reaction CH4* → CH3* + H* on Si-terminated IrSi(011) (axes b < a < c) precovered with 8.9 CH3 per nm², slab area 1.57 × 10⁻¹⁴ cm² per cell | rev-vdW-DF2 (remark: the layer has a lower arrangement that the search missed; counts from the reactant's rearranged layer; the top may be too high, as its layer is in a higher form than the reactant's) | breaking C-H bond distance at the TS: 1.45 Å | rigid-slab imaginary frequency at the first-order saddle point, given as a positive number: 710 cm-1 | net Bader charge of the adsorbate at the transition state: 0.00 e | ZPE difference between transition state and initial state: -0.07 eV
wurtzite gallium nitride (#186), F–Fe defect pair (F_N–Fe_Ga), charge +2, Cs symmetry, atom: the defect's F, with 1 Fe and 3 Ga as neighbours | r²SCAN | largest eigenvalue of the on-site force-constant matrix (all other atoms held fixed): 5.53 eV/Å² | intermediate principal value of the onsite force-constant tensor Φ_ii (all other atoms clamped): 3.71 eV/Å² | self-force constant along the softest principal axis with the rest of the lattice frozen: 3.43 eV/Å²
free-standing Hf0.5Zr0.5O2 slab (parent phase: monoclinic P21/c, orientation: (-111), cation layers: 6), cations ordered in alternating Hf and Zr planes, 2 H2O per surface, in-plane cell area 44 Å² | one-shot HSE06 on r²SCAN+rVV10 orbitals and geometries (remark: not checked against measurements) | relative energy (references: bulk monoclinic P21/c and free H2O, 0 K): 50.5 meV per cation
F on O's site in amorphous In-Ga-Zn oxide (In:Ga:Zn = 3:1:1), at an O site originally bonded to Ga at 1.83 Å, In at 2.07 Å, In at 2.20 Å | HSE (remark: a learned potential made the glass; not checked against measurements; one site in one model) | Fermi level, counted upwards from the conduction band minimum, at which the ion takes two electrons and parts into a neutral O vacancy and a distant ion (charge +1): 0.50 eV